First-principles data

formula  symmetry  system  method  result
TiAl3 (titanium trialuminide)  I4/mmm  K diffusion by exchange with a vacancy, substitutional on the Al site, paired with V_Al  r2SCAN  μ(K) in the lowest-energy state 0 μ_B; defect relaxation volume in the ground state 10.7 Å3; d_min(K-Ti) in the lowest-energy configuration 2.64 angstrom; d_min(K-Al) in the lowest-energy configuration 2.88 angstrom
Zr (zirconium)  P6_3/mmc  K diffusion by exchange with a vacancy, substitutional on the Zr site, paired with V_Zr  r2SCAN  magnetic moment of K at the transition state 0 μ_B; relaxation volume at the saddle point -0.7 Å3; d_min(K-Zr) at the TS 3.19 angstrom
Al  Fm-3m  K on Al's site  r2SCAN  K magnetic moment 0 μ_B; V_rel 23.2 Å3; shortest K-Al interatomic distance 2.98 angstrom